rearranged form of bare monoclinic HfO2(001), after replacing 2.8 O per nm² by S, 1.05 nm² cell; HSE06//r2SCAN+rVV10; shift of the vacuum level from the unmodified surface (against the potential deep in the slab): 0.53 eV